Calculated properties

[VASP (PBEsol with hybrid band edges)] 10^20.01 cm⁻³ Ga-doped germanium grown at a temperature of 840 °C (remark: in holes, at the solubility limit): log₁₀ of the upper limit on doping in cm⁻³ = 20.62
[HSE (33% exact exchange) defect energies in mass action] 1000 °C-grown GaP + 20% GaAs alloy (anion share 0.48, Zn dopant at 10^19.3 atoms/cm³) (remark: in holes, at the solubility limit): log₁₀ of the upper limit on doping in cm⁻³ = 19.61
[our DFT code (r2SCAN)] niobium-doped MoS₂ with a dopant concentration of 10^19.5 cm⁻³, grown at 1100 °C and anion share 0.85 (remark: in holes, at the solubility limit): log₁₀ of the upper limit on doping in cm⁻³ = 20.89
[VASP (PBEsol with hybrid band edges)] beryllium-doped GaAs with a dopant concentration of 10^18.45 cm⁻³, grown at 600 °C and anion share 0.65 (remark: in holes, at the solubility limit): log₁₀ of the upper limit on doping in cm⁻³ = 19.78
[our DFT code (r2SCAN)] sodium-doped SnSe with a dopant concentration of 10^18.9 cm⁻³, grown at 570 °C and anion share 1 (remark: in holes, at the solubility limit): log₁₀ of the upper limit on doping in cm⁻³ = 20.50
[VASP (PBEsol with hybrid band edges)] sodium-doped SnS with a dopant concentration of 10^18.8 cm⁻³, grown at 375 °C and anion share 1 (remark: in holes, at the solubility limit): log₁₀ of the upper limit on doping in cm⁻³ = 19.94
[VASP (PBEsol with hybrid band edges)] phosphorus-doped ZnTe (10^18.8 cm⁻³) codoped with sulfur (10^17.5 cm⁻³) and grown at T = 900 °C with anion share 0.1 (remark: in holes, at the solubility limit): log₁₀ of the upper limit on doping in cm⁻³ = 19.24
[HSE (25% exact exchange, 33% in cubic BN) defect energies in mass action] beryllium-doped BP with a dopant concentration of 10^19 cm⁻³, annealed at 600 °C after growth at 1100 °C, an anion share of 0.5 and a hydrogen partial pressure of 10^−1 bar (remark: in holes, at the solubility limit): log₁₀ of the upper limit on doping in cm⁻³ = 18.47
[HSE06 defect energies with mass action] tantalum-doped WS₂ with a dopant concentration of 10^19.8 cm⁻³, grown at 1100 °C and anion share 0.3 (remark: in holes, at the solubility limit): log₁₀ of the upper limit on doping in cm⁻³ = 20.75
[our DFT code (r2SCAN)] phosphorus-doped CdTe with a dopant concentration of 10^17.2 cm⁻³, grown at 1000 °C and anion share 0.25 (remark: in holes, at the solubility limit): log₁₀ of the upper limit on doping in cm⁻³ = 19.86
[our DFT code (r2SCAN)] hexagonal 4H-SiC with Al at a doping level of 10^18.4 cm⁻³ (growth conditions: 1850 °C, anion share 1) (remark: in holes, at the solubility limit): log₁₀ of the upper limit on doping in cm⁻³ = 20.26
[our DFT code (r2SCAN)] CdTe with 40% ZnTe, doped with 10^18 cm⁻³ Li, grown at 1000 °C with anion share 1 (remark: in holes, at the solubility limit): log₁₀ of the upper limit on doping in cm⁻³ = 20.48
[VASP (PBEsol with hybrid band edges)] WSe2, doped with 10^20.35 cm⁻³ Nb, grown at 800 °C with anion share 0.6 and 10^−4 bar of hydrogen, annealed at 675 °C (remark: in holes, at the solubility limit): log₁₀ of the upper limit on doping in cm⁻³ = 20.59
[VASP (PBEsol with hybrid band edges)] GaSe, doped with 10^17.6 cm⁻³ Zn, grown at 900 °C with anion share 1 (remark: in holes, at the solubility limit): log₁₀ of the upper limit on doping in cm⁻³ = 15.69
[VASP (PBEsol with hybrid band edges)] zinc-doped GaAs with a dopant concentration of 10^18.5 cm⁻³, grown at 850 °C and anion share 0 (remark: in holes, at the solubility limit): log₁₀ of the upper limit on doping in cm⁻³ = 19.31
[our DFT code (r2SCAN, Freysoldt)] AlGaN with 33% Al content doped with 10^19.3 cm⁻³ of silicon and grown at 1200 °C under Δμ(N) = −1 eV (remark: the most electrons that any dose of the donor gives): log₁₀ of the upper limit on doping in cm⁻³ = 20.01